{"compound": "collinsite (Ca2Mg(PO4)2·2H2O)", "system": "F substituting for O (F(O)), on the 2i (0.07, 0.95, 0.28) site", "method": "DFT-HSE06", "transition level above valence band (+1/-1) [eV]": 4.50, "transition level below conduction band (+1/-1) [eV]": 2.98}
{"compound": "BaCo2(PO4)2(01-15) slab", "space_group": "#148", "system": "top layer O, then O", "method": "r²SCAN+U", "outer atoms move out from slab middle (O) [Å]": 0.07}